PET-MAD-S 1.6 (machine-learned potential) gives Si5Ge2CSn2 (space group Imm2) a bulk modulus of 82 GPa. MACE-MPA-0+D3(BJ) (machine-learned potential) predicts that Ti2Sn3S10 (space group C2/m) has a bulk modulus of 48 GPa.